Formula; Space group; System; Theory; Remark; Result
ZnGeAsP; R3m; electrons; r²SCAN with spin–orbit coupling; The undoped crystal's own electrons and holes change the coefficient by 10 μV/K or more up to 10¹⁹ per cm³ at 300 K, up to 10²⁰ at 600 K and up to 10²⁰ at 900 K, and the second set's often at heavier doping and lower temperature too. Those values hang on the overlap, and on giving electrons and holes the same relaxation time. r2SCAN can close a real gap. HSE06 gives these bands a gap of 0.04 eV; "Seebeck coefficient (1e+18 cm⁻³ doping, 300 K) -77 uV/K; Seebeck coefficient (1e+19 cm⁻³ doping, 300 K) -101 uV/K; Seebeck coefficient (1e+20 cm⁻³ doping, 300 K) -106 uV/K; Seebeck coefficient (1e+21 cm⁻³ doping, 300 K) -26 uV/K"
copper selenophosphate; I-42m; electrons; HSE06 with spin–orbit coupling; -; "Seebeck coefficient (1e+18 cm⁻³ doping, 300 K) -442 uV/K; Seebeck coefficient (1e+19 cm⁻³ doping, 300 K) -251 uV/K; Seebeck coefficient (1e+20 cm⁻³ doping, 300 K) -97 uV/K; Seebeck coefficient (1e+21 cm⁻³ doping, 300 K) -29 uV/K"
RbC4N5; P2_1/c; electrons; r²SCAN with spin–orbit coupling; The electrons are so heavy that they may hop rather than move in bands, which the calculation assumes; "Seebeck coefficient (1e+18 cm⁻³ doping, 300 K) -705 uV/K; Seebeck coefficient (1e+19 cm⁻³ doping, 300 K) -507 uV/K; Seebeck coefficient (1e+20 cm⁻³ doping, 300 K) -307 uV/K; Seebeck coefficient (1e+21 cm⁻³ doping, 300 K) -99 uV/K"
Cu2InAlSe2S2; C2; holes; r²SCAN with spin–orbit coupling; The undoped crystal's own electrons and holes change the coefficient by 10 μV/K or more up to 10¹⁸ per cm³ at 900 K, and the second set's often at heavier doping and lower temperature too. Those values hang on the gap, and on giving electrons and holes the same relaxation time. r2SCAN usually makes a gap too narrow. HSE06 gives these bands a gap of 1.71 eV; "Seebeck coefficient (1e+18 cm⁻³ doping, 300 K) 635 uV/K; Seebeck coefficient (1e+19 cm⁻³ doping, 300 K) 438 uV/K; Seebeck coefficient (1e+20 cm⁻³ doping, 300 K) 248 uV/K; Seebeck coefficient (1e+21 cm⁻³ doping, 300 K) 101 uV/K"
CuAsS2; Pnma; electrons; r²SCAN with spin–orbit coupling; The undoped crystal's own electrons and holes change the coefficient by 10 μV/K or more up to 10¹⁹ per cm³ at 600 K and up to 10²⁰ at 900 K, and the second set's often at heavier doping and lower temperature too. Those values hang on the gap, and on giving electrons and holes the same relaxation time. r2SCAN usually makes a gap too narrow. HSE06 gives these bands a gap of 1.15 eV; "Seebeck coefficient (1e+18 cm⁻³ doping, 300 K) -598 uV/K; Seebeck coefficient (1e+19 cm⁻³ doping, 300 K) -400 uV/K; Seebeck coefficient (1e+20 cm⁻³ doping, 300 K) -206 uV/K; Seebeck coefficient (1e+21 cm⁻³ doping, 300 K) -31 uV/K"
SrTiN2; P4/nmm; holes; HSE06 with spin–orbit coupling; -; "Seebeck coefficient (1e+18 cm⁻³ doping, 300 K) 616 uV/K; Seebeck coefficient (1e+19 cm⁻³ doping, 300 K) 420 uV/K; Seebeck coefficient (1e+20 cm⁻³ doping, 300 K) 240 uV/K; Seebeck coefficient (1e+21 cm⁻³ doping, 300 K) 87 uV/K"
C2H4AgN5O5; Cc; holes; r²SCAN with spin–orbit coupling; The holes are so heavy that they may hop rather than move in bands, which the calculation assumes; "Seebeck coefficient (1e+18 cm⁻³ doping, 300 K) 778 uV/K; Seebeck coefficient (1e+19 cm⁻³ doping, 300 K) 579 uV/K; Seebeck coefficient (1e+20 cm⁻³ doping, 300 K) 381 uV/K; Seebeck coefficient (1e+21 cm⁻³ doping, 300 K) 182 uV/K"
BaAgAlF6; P312; electrons; HSE06 with spin–orbit coupling; -; "Seebeck coefficient (1e+18 cm⁻³ doping, 300 K) -430 uV/K; Seebeck coefficient (1e+19 cm⁻³ doping, 300 K) -237 uV/K; Seebeck coefficient (1e+20 cm⁻³ doping, 300 K) -82 uV/K"
wolframite-type scandium tantalate; -; holes; HSE06 with spin–orbit coupling; -; "Seebeck coefficient (1e+18 cm⁻³ doping, 300 K) 730 uV/K; Seebeck coefficient (1e+19 cm⁻³ doping, 300 K) 532 uV/K; Seebeck coefficient (1e+20 cm⁻³ doping, 300 K) 337 uV/K; Seebeck coefficient (1e+21 cm⁻³ doping, 300 K) 166 uV/K"
sulvanite-type copper tantalum telluride; -; holes; HSE06 with spin–orbit coupling; -; "Seebeck coefficient (1e+18 cm⁻³ doping, 300 K) 442 uV/K; Seebeck coefficient (1e+19 cm⁻³ doping, 300 K) 250 uV/K; Seebeck coefficient (1e+20 cm⁻³ doping, 300 K) 98 uV/K; Seebeck coefficient (1e+21 cm⁻³ doping, 300 K) 35 uV/K"
La2N2Se; C2/c; electrons; HSE06 with spin–orbit coupling; -; "Seebeck coefficient (1e+18 cm⁻³ doping, 300 K) -425 uV/K; Seebeck coefficient (1e+19 cm⁻³ doping, 300 K) -249 uV/K; Seebeck coefficient (1e+20 cm⁻³ doping, 300 K) -157 uV/K; Seebeck coefficient (1e+21 cm⁻³ doping, 300 K) -76 uV/K"
Cu2CdGeTe2Se2; C2; holes; HSE06 with spin–orbit coupling; -; "Seebeck coefficient (1e+18 cm⁻³ doping, 300 K) 411 uV/K; Seebeck coefficient (1e+19 cm⁻³ doping, 300 K) 226 uV/K; Seebeck coefficient (1e+20 cm⁻³ doping, 300 K) 95 uV/K; Seebeck coefficient (1e+21 cm⁻³ doping, 300 K) 38 uV/K"